Task: estimate the r2SCAN meta-GGA result for an O vacancy with added 2 H near the interface of orthorhombic Hf0.5Zr0.5O2(100) on amorphous SiO2 (3.0 Å into the orthorhombic Hf0.5Zr0.5O2 from interface 1) (remark: one site in one model; not checked against measurements).
Answer: binding energy (positive if bound) relative to 2 separate atoms of interstitial H 6.2 Å into the orthorhombic Hf0.5Zr0.5O2 (Fermi level at the CBM of orthorhombic Hf0.5Zr0.5O2) 0.29 eV